formula & system & functional & remark & result \\
\hline
bare TiN(100) surface & reaction LaCp3 → La(C5H5)2* + C5H5* (LaCp3 = tris(cyclopentadienyl)lanthanum) at a full inhibitor layer of butanethiol (bound by BuSH → C4H9S* + ½ H2; 5.6 per nm²), less one molecule per cell,, 1.78 nm² cell, gas at 10 Pa & transition-state theory on r²SCAN+rVV10 & not checked against measurements; from a constrained structure, not a true saddle; the final products' energy is unknown; the reference layer relaxed to a lower form; with estimated vibrations & common logarithm of the net per-site reaction rate in s⁻¹ at 150 °C, competition from other reactions ignored -57.7; common logarithm of the net per-site reaction rate in s⁻¹ at 250 °C, competition from other reactions ignored -46.9; common logarithm of the net per-site reaction rate in s⁻¹ at 350 °C, competition from other reactions ignored -39.5 \\
amorphous Si₃N₄, surface groups: 4.3 NH₂/nm² + 4.3 NH/nm² & reaction N-H* + Hf(NMe2)4 → N-Hf(NMe2)3* + HNMe2 (Hf(NMe2)4 = tetrakis(dimethylamido)hafnium) at a full inhibitor layer of octylphosphonic acid (bound by OctPO3H2 + NH2* → PC8H18O3* + NH3; 4.3 per nm²), 1.16 nm² cell, gas at 10 Pa & transition-state theory on ωB97M-V//r²SCAN+rVV10 & not checked against measurements; from a constrained structure, not a true saddle; its edge-sharing tetrahedra may be unusually reactive; one patch of a glass that a learned potential made; other bonds change too; the slab has a lower form; with estimated vibrations & decadic logarithm of the rate coefficient in s⁻¹ for reaction out of the adsorbed state at 250 °C -108.8 \\
disordered RuO₂ adlayer on Ru(0001) with surface OH coverage of 3.8 per nm² (model of native RuOx on Ru) & reaction O-H* + Ta(NMe2)5 → O-Ta(NMe2)4* + HNMe2 (Ta(NMe2)5 = pentakis(dimethylamido)tantalum), 1.57 nm² cell, gas at 10 Pa & transition-state theory on optB88-vdW//r²SCAN+rVV10 & r2SCAN+rVV10 missed its lab check on sticking probabilities; a structure isn't fully relaxed; its electronic state is in doubt; one patch of a glass that a learned potential made & base-10 logarithm of the reverse rate coefficient in s⁻¹ at 250 °C 9.9; log10 of the reaction probability per surface collision at 250 °C 0.0 \\
bare Mo(110) surface & reaction MoO2Cl2 → MoO2Cl* + Cl* at a full inhibitor layer of phenylphosphonic acid (bound by PhPO3H2 → PC6H6O3* + ½ H2; 2.0 per nm²), 1.54 nm² cell, gas at 10 Pa & transition-state theory on optB88-vdW//r²SCAN+rVV10 & not checked against measurements; an unconfirmed saddle; other bonds change too; with estimated vibrations & Arrhenius activation energy Ea with the adsorbed state as initial state, T = 400 °C 1.15 eV; decadic logarithm of the rate coefficient in s⁻¹ for reaction out of the adsorbed state at 400 °C 4.6; base-10 logarithm of the reverse rate coefficient in s⁻¹ at 400 °C 10.1; log10 of the forward rate per site in s⁻¹ at 400 °C, ignoring the reverse reaction 4.0 \\